Calculated properties

compound & system & functional & remark & E_surf (mean of both faces, relative to the equally strained crystal) [J/m^2] & E − E_bulk(monoclinic P21/c, unstrained) [meV per cation] & total energy of the uncleaved crystal at matching strain relative to that of undeformed monoclinic bulk (space group P21/c) [meV per cation] & size of the vacuum-level shift from one face to the other [eV] \\
\hline
vacuum-separated HfO₂ (100) slab containing 6 cation layers and constructed from the monoclinic structure (space group P21/c) & at -1.5% biaxial strain, bare & PBEsol on r²SCAN+rVV10 geometries & not checked against measurements & 1.86 & 533.7 & 21.9 & 0.00 \\